First-principles data

* reaction Mo(CH2CHCH2)Cp(CO)2* → Mo(cyclo[CCHCHCHCH])(CH2CHCH2)(CO)2* + H* on Mo(321) precovered with 10.8 H per nm², supercell area of 1.67 nm²: harmonic transition-state theory on rev-vdW-DF2 (remark: this method missed its lab check on clean surfaces' barriers; an adsorbate's ring lies on the surface, and has nearly left its metal; the barrier may be too high, as the path starts above the reactants' lowest state; the barrier may be too low, as DFT didn't follow the whole path; may be too fast, as any rise to the separated fragments isn't counted) log10 k_fwd (s⁻¹) at 200 °C 4.6, log10 k_fwd (s⁻¹) at 300 °C 6.3, log10 k_fwd (s⁻¹) at 400 °C 7.5
* the reaction Rh(CH2CHCH2)(CO)2* → Rh(CO)2* + CH2CHCH2* on Al/Rh-terminated RhAl(110) precovered with 7.9 H per nm², 1.01 nm² cell: harmonic transition-state theory on RPBE//rev-vdW-DF2 (remark: the surface itself rearranges; the layer rearranges into a higher form than its reference, and a lower one may exist; may be too fast, as any rise to the separated fragments isn't counted) log10 k_fwd (s⁻¹) at 200 °C -5.0, log10 k_fwd (s⁻¹) at 300 °C -1.8, log10 k_fwd (s⁻¹) at 400 °C 0.5, common logarithm of the reaction probability per surface collision from the gas phase at 300 °C, layer blocking not included -15.6
* dissociation of adsorbed HCHO into adsorbed HCO and H on CH₂CHCHCH₂-precovered Ru(0001) (2.0 CH₂CHCHCH₂ per nm²), supercell area of 1.02 nm²: harmonic transition-state theory on RPBE//rev-vdW-DF2 log10 k_fwd (s⁻¹) at 200 °C 11.7, log10 k_fwd (s⁻¹) at 300 °C 12.0, log10 k_fwd (s⁻¹) at 400 °C 12.2
* reaction AlCpCl2* → AlCl2* + (Cp)* on Al/Cu-terminated η2-CuAl(001) (axes b < c < a): harmonic transition-state theory on optB88-vdW//rev-vdW-DF2 (remark: the same calculation in rev-vdW-DF2 missed its lab check on barriers) log10 k_fwd (s⁻¹) at 200 °C 5.6, log10 k_fwd (s⁻¹) at 300 °C 6.9, log10 k_fwd (s⁻¹) at 400 °C 7.8, log₁₀(k_−1/s⁻¹), reverse step, per site with θ = 1 for each reacting adsorbate, T = 300 °C 7.6, log10 of the reaction probability per gas-surface collision at 300 °C 0.0
* the reaction SiCH3* + H* → CH4* + Si* on Si/Ti-terminated Ti5Si3(0001): harmonic transition-state theory on RPBE//rev-vdW-DF2 (remark: the program warned about an electronic state; a stray imaginary mode, so a lower structure may lie near; a lower path, on which other bonds change too, may exist; a much lower path may exist) log10 k_fwd (s⁻¹ per site, unit coverages) at 200 °C -24.7, log10 k_fwd (s⁻¹ per site, unit coverages) at 300 °C -17.8, log10 k_fwd (s⁻¹ per site, unit coverages) at 400 °C -13.0, log₁₀(k_−1/s⁻¹), reverse step, per site with θ = 1 for each reacting adsorbate, T = 300 °C -9.2
* elementary step HfHNF* → HfHN* + F* at the Hf/N-terminated (100) surface of HfN: harmonic transition-state theory on r2SCAN+rVV10//rev-vdW-DF2 (remark: the same calculation in rev-vdW-DF2 missed its lab check on barriers) log10 k_fwd (s⁻¹) at 200 °C 0.4, log10 k_fwd (s⁻¹) at 300 °C 2.6, log10 k_fwd (s⁻¹) at 400 °C 4.1, log₁₀(k_−1/s⁻¹), reverse step, per site with θ = 1 for each reacting adsorbate, T = 300 °C 5.7
* reaction Ni(Me-amd)2* → Ni(Me-amd)* + Me-amd* on Al/Ni-terminated NiAl(110) precovered with 7.3 CH3 per nm², 1.64 nm² cell, Me-amd: N,N'-dimethylacetamidinate: harmonic transition-state theory on r2SCAN+rVV10//rev-vdW-DF2 (remark: the same calculation in rev-vdW-DF2 missed its lab check on clean surfaces' barriers; the surface itself rearranges; a bond is so stretched that an adsorbate may be little more than its pieces; the layer rearranges into a higher form than its reference, and a lower one may exist; may be too fast, as any rise to the separated fragments isn't counted) log10 k_fwd (s⁻¹) at 200 °C 13.0, log10 k_fwd (s⁻¹) at 300 °C 13.1, log10 k_fwd (s⁻¹) at 400 °C 13.1
* reaction Al(CH₃)₃* → Al(CH₃)₂* + CH₃* on the Al/Sc termination of Al₃Sc(111) precovered by CH₃ at 8.6 per nm², supercell area of 1.16 nm²: harmonic transition-state theory on RPBE//rev-vdW-DF2 (remark: the barrier may be too high, as the path starts above the reactants' lowest state; the reactant is unbound in this method, so this means little) log10 k_fwd (s⁻¹) at 200 °C -19.4, log10 k_fwd (s⁻¹) at 300 °C -14.1, log10 k_fwd (s⁻¹) at 400 °C -10.4
* reaction Co(CO)₃(NO)* → Co(CO)₂(NO)* + CO* on Si-terminated CoSi₂(111) whose surface already holds 2.7 N(CH₃)₂ per nm², supercell area of 1.12 nm²: harmonic transition-state theory on r2SCAN+rVV10//rev-vdW-DF2 (remark: the same calculation in rev-vdW-DF2 missed its lab check on clean surfaces' barriers; DFT didn't follow the whole path; may be too fast, as any rise to the separated fragments isn't counted) log10 k_fwd (s⁻¹) at 200 °C 7.2, log10 k_fwd (s⁻¹) at 300 °C 7.8, log10 k_fwd (s⁻¹) at 400 °C 8.2
* reaction Ta((CH3)3CN)(HN(CH3)2)(NH2)* → Ta((CH3)3CN)(NH2)* + HN(CH3)2* on N-terminated ε-TaN(10-11): harmonic transition-state theory on rev-vdW-DF2 (remark: this method missed its lab check on barriers; the saddle is mainly another motion than the bond's breaking) log10 k_fwd (s⁻¹) at 200 °C -0.1, log10 k_fwd (s⁻¹) at 300 °C 2.4, log10 k_fwd (s⁻¹) at 400 °C 4.2, log₁₀(k_−1/s⁻¹), reverse step, per site with θ = 1 for each reacting adsorbate, T = 300 °C -2.0
* the reaction SiH4* + F* → SiH3* + HF* on Si-terminated NbSi2(10-12) precovered with 16.3 F per nm², 1.53 nm² cell: harmonic transition-state theory on RPBE//rev-vdW-DF2 (remark: the surface itself rearranges; it may split as it lands; the layer rearranges into a higher form than its reference, and a lower one may exist; the layer has a lower arrangement that the search missed; may include a further rebuilding of the surface; only an estimate, as no saddle converged) log10 k_fwd (s⁻¹ per site, unit coverages) at 200 °C -15.0, log10 k_fwd (s⁻¹ per site, unit coverages) at 300 °C -10.1, log10 k_fwd (s⁻¹ per site, unit coverages) at 400 °C -6.7
* the reaction CuCl* + H* → Cu* + HCl* on Al/Cu-terminated θ-CuAl2(101): harmonic transition-state theory on RPBE//rev-vdW-DF2 (remark: the saddle is only one stage's, and another may be higher; DFT didn't follow the whole path) log10 k_fwd (s⁻¹ per site, unit coverages) at 200 °C -1.7, log10 k_fwd (s⁻¹ per site, unit coverages) at 300 °C 1.0, log10 k_fwd (s⁻¹ per site, unit coverages) at 400 °C 2.9, log₁₀(k_−1/s⁻¹), reverse step, per site with θ = 1 for each reacting adsorbate, T = 300 °C 10.5
* Ru(C₂H₅)Cl₃(a) → RuCl₃(a) + C₂H₅(a), RuAl(110), Al/Ru termination: harmonic transition-state theory on RPBE//rev-vdW-DF2 (remark: further bonds break past the saddle) log10 k_fwd (s⁻¹) at 200 °C 6.3, log10 k_fwd (s⁻¹) at 300 °C 7.4, log10 k_fwd (s⁻¹) at 400 °C 8.2, log₁₀(k_−1/s⁻¹), reverse step, per site with θ = 1 for each reacting adsorbate, T = 300 °C 11.4
* RhF₆* → RhF₅* + F* step on a RhSi(011) surface (MnP type, b < a < c) terminated by Si and precovered with 12.6 Si atoms per nm², supercell area of 1.58 nm²: harmonic transition-state theory on rev-vdW-DF2 (remark: this method missed its lab check on clean surfaces' barriers; the surface itself rearranges; the layer rearranges into a higher form than its reference, and a lower one may exist; an adsorbed state may be short-lived; it may split as it lands; the search may have missed a lower arrangement of the layer; no saddle was found on the path; may be too fast, as any rise to the separated fragments isn't counted; further bonds break past the saddle) log10 k_fwd (s⁻¹) at 200 °C 13.0, log10 k_fwd (s⁻¹) at 300 °C 13.0, log10 k_fwd (s⁻¹) at 400 °C 13.1
* SiH₃Cl* → SiH₂Cl* + H* on Si-terminated tetragonal WSi₂(112) with 14.5 preadsorbed Si atoms/nm², supercell area of 1.24 nm²: harmonic transition-state theory on optB88-vdW//rev-vdW-DF2 (remark: the same calculation in rev-vdW-DF2 missed its lab check on clean surfaces' barriers; the surface itself rearranges; the layer rearranges into a lower form than its reference; an adsorbed state may be short-lived; the search may have missed a lower arrangement of the layer) log10 k_fwd (s⁻¹) at 200 °C 8.1, log10 k_fwd (s⁻¹) at 300 °C 8.7, log10 k_fwd (s⁻¹) at 400 °C 9.0
* SiH₃CH₃* → CH₃* + SiH₃* on C54-TiSi₂(111) (Si-terminated) with 10.3 Cl/nm² preadsorbed, supercell area of 1.36 nm²: harmonic transition-state theory on RPBE//rev-vdW-DF2 (remark: the surface itself rearranges; the layer rearranges into a lower form than its reference; the layer has a lower arrangement that the search missed; the barrier may be too high, as the path starts above the reactants' lowest state; counts from the reactant's rearranged layer; the top may be too high, as its layer is in a higher form than the reactant's; may include a further rebuilding of the surface; the reactant is unbound in this method, so this means little) log10 k_fwd (s⁻¹) at 200 °C -32.6, log10 k_fwd (s⁻¹) at 300 °C -25.1, log10 k_fwd (s⁻¹) at 400 °C -19.8